Formula	Space group	Functional	Remark	Calculated band gap [eV]
K2YbMgAs2	P-4m2	HSE06	-	1.31
SmHoO2Se	P21/m	r2SCAN	4f levels left out	3.07